Compound	System	Method	Remark	ΔE_B(In 1s, initial state) with respect to the pristine-film In average [eV]	Initial-state ΔBE(In 1s) vs. the same atom without the defect [eV]
amorphous In-Ga-Zn oxide (In:Ga:Zn = 2:1:2)	In atom (bonded to 6 O; 3.24 Å from the defect) at interstitial H (charge -1; as H on metal; nearest metals Zn at 1.7 Å, Zn at 1.8 Å, In at 3.0 Å, Ga at 3.0 Å and In at 3.2 Å)	DFT (r2SCAN)	not checked against measurements; a learned potential made the glass; usually not the lowest form at this charge; without the cell's charged background, about 0.2 eV higher per unit of positive charge; with the core hole its sign may differ	-0.10	0.13
amorphous In-Ga-Zn oxide (In:Ga:Zn = 1:2:1)	In atom (bonded to 6 O; 2.79 Å from the defect) at an O vacancy holding two H (charge +2; as one H on metal and a hydroxyl; the missing O was bonded to 2 Ga and 1 Zn; nearest metals Ga at 1.6 Å, Zn at 2.7 Å, Ga at 2.8 Å, Ga at 2.8 Å and Ga at 3.1 Å)	DFT (r2SCAN)	not checked against measurements; a learned potential made the glass; without the cell's charged background, about 0.2 eV higher per unit of positive charge; with the core hole its sign may differ	0.23	0.54
amorphous In-Ga-Zn oxide (In:Ga:Zn = 2:1:1)	In atom (bonded to 6 O; 3.81 Å from the defect) at an O vacancy holding two H (charge 0; as two H on metals; the missing O was bonded to 1 In, 2 Ga and 1 Zn; nearest metals Ga at 1.7 Å, Zn at 1.8 Å, In at 2.2 Å, Ga at 3.1 Å and In at 3.7 Å)	DFT (r2SCAN)	not checked against measurements; a learned potential made the glass; with the core hole its sign may differ	-0.33	-0.08
amorphous In-Ga-Zn oxide (In:Ga:Zn = 2:1:3)	In atom (bonded to 5 O; to 6 O without the defect; 2.37 Å from the defect) at an O vacancy holding one H (charge +1; as H on metal; the missing O was bonded to 2 In and 2 Zn; nearest metals Zn at 2.0 Å, In at 2.1 Å, In at 2.4 Å, Zn at 2.5 Å and Zn at 3.5 Å)	DFT (r2SCAN)	not checked against measurements; a learned potential made the glass; without the cell's charged background, about 0.2 eV higher per unit of positive charge; with the core hole its sign may differ	0.44	0.47
amorphous indium gallium zinc oxide with an atomic ratio of In:Ga:Zn = 4:2:3	In atom (bonded to 5 O; 2.51 Å from the defect) at an O vacancy holding two H (charge 0; as two H on metals; the missing O was bonded to 1 In, 1 Ga and 2 Zn; nearest metals Ga at 1.6 Å, Zn at 1.9 Å, In at 2.5 Å, Zn at 2.7 Å and Zn at 3.4 Å)	DFT (r2SCAN)	not checked against measurements; a learned potential made the glass; with the core hole its sign may differ	-0.12	-0.20
amorphous indium gallium zinc oxide with an atomic ratio of In:Ga:Zn = 5:1:6	In atom (with a share of the trapped electrons; neighbours O at 2.10, 2.42, 2.48, 2.49 and 2.56 Å; nearest metal Zn at 2.52 Å; 2.66 Å from the defect) at interstitial H (charge -1; as a hydroxyl; nearest metals Zn at 2.3 Å, Zn at 2.6 Å, In at 2.7 Å, In at 2.9 Å and In at 2.9 Å)	DFT (r2SCAN)	not checked against measurements; a learned potential made the glass; it may ionize in a larger cell; metals trap two of the electrons, and in HSE06 such forms are almost never as stable as charge +1; includes a lasting rearrangement of the glass; without the cell's charged background, about 0.2 eV higher per unit of positive charge; with the core hole its sign may differ	0.41	0.24
amorphous In-Ga-Zn oxide (In:Ga:Zn = 2:3:1)	In atom (bonded to 5 O and 1 H; to 6 O without the defect; 2.13 Å from the defect) at an O vacancy holding one H (charge -1; as H on metal; the missing O was bonded to 2 In, 1 Ga and 1 Zn; nearest metals In at 2.1 Å, Zn at 2.1 Å, Ga at 2.3 Å, In at 2.9 Å and Ga at 3.4 Å)	DFT (r2SCAN)	not checked against measurements; a learned potential made the glass; it may ionize in a larger cell; metals trap two of the electrons, and in HSE06 such forms are almost never as stable as charge +1; without the cell's charged background, about 0.2 eV higher per unit of positive charge; with the core hole its sign may differ	0.15	0.02
amorphous indium gallium zinc oxide with an atomic ratio of In:Ga:Zn = 1:4:1	In atom (bonded to 5 O; 3.37 Å from the defect) at interstitial H (charge -1; as H on metal; nearest metals In at 1.9 Å, Ga at 1.9 Å, Zn at 2.6 Å, Ga at 2.8 Å and Zn at 3.1 Å)	DFT (r2SCAN)	not checked against measurements; a learned potential made the glass; usually not the lowest form at this charge; includes a lasting rearrangement of the glass; without the cell's charged background, about 0.2 eV higher per unit of positive charge; with the core hole its sign may differ	-0.25	0.08
amorphous indium gallium zinc oxide with an atomic ratio of In:Ga:Zn = 3:1:1	In atom (bonded to 6 O; 3.73 Å from the defect) at an O vacancy holding one H (charge +1; as H on metal; the missing O was bonded to 4 In; nearest metals In at 2.1 Å, In at 2.2 Å, In at 2.6 Å, In at 2.6 Å and In at 3.7 Å)	DFT (r2SCAN)	not checked against measurements; a learned potential made the glass; without the cell's charged background, about 0.2 eV higher per unit of positive charge; with the core hole its sign may differ	0.19	0.13
amorphous In-Ga-Zn oxide (In:Ga:Zn = 4:1:1)	In atom (bonded to 6 O; 2.92 Å from the defect) at an O vacancy with one H 2.6 Å away (charge -1; as H on metal; the missing O was bonded to 3 In and 1 Zn; the metals nearest to the vacant site are Ga at 1.7 Å, In at 1.7 Å, In at 2.5 Å, In at 2.9 Å and Zn at 3.2 Å)	DFT (r2SCAN)	not checked against measurements; a learned potential made the glass; metals trap two of the electrons, and in HSE06 such forms are almost never as stable as charge +1; without the cell's charged background, about 0.2 eV higher per unit of positive charge; with the core hole its sign may differ	-0.02	-0.14
amorphous indium gallium zinc oxide with an atomic ratio of In:Ga:Zn = 3:2:1	In atom (bonded to 4 O; to 5 O without the defect; 2.46 Å from the defect) at an O vacancy (charge +2; the missing O was bonded to 4 In; nearest metals In at 2.3 Å, In at 2.5 Å, In at 2.6 Å, In at 2.9 Å and In at 3.2 Å)	DFT (r2SCAN)	not checked against measurements; a learned potential made the glass; without the cell's charged background, about 0.2 eV higher per unit of positive charge; with the core hole its sign may differ	0.34	0.59
glassy InGaZnO4	In atom (bonded to 5 O; 3.42 Å from the defect) at an O vacancy with one H 2.2 Å away (charge -1; as H on metal; the missing O was bonded to 1 Ga and 2 Zn; the metals nearest to the vacant site are Zn at 1.6 Å, Ga at 1.7 Å, Zn at 1.7 Å, Zn at 2.7 Å and Zn at 3.3 Å)	DFT (r2SCAN)	not checked against measurements; a learned potential made the glass; it may ionize in a larger cell; metals trap two of the electrons, and in HSE06 such forms are almost never as stable as charge +1; without the cell's charged background, about 0.2 eV higher per unit of positive charge; with the core hole its sign may differ	-0.15	-0.07